Crystal  Space group  Functional  Result
C4H6N2O4  P-1  HSE06  theoretical energy band gap 4.67 eV
BaZn3V2O8(OH)2  R-3m  r2SCAN  stiffness coefficient c11 152 GPa; stiffness coefficient c12 73.5 GPa; stiffness coefficient c13 67.4 GPa; stiffness coefficient c33 197 GPa; stiffness coefficient c44 30.9 GPa; stiffness coefficient c14 2.6 GPa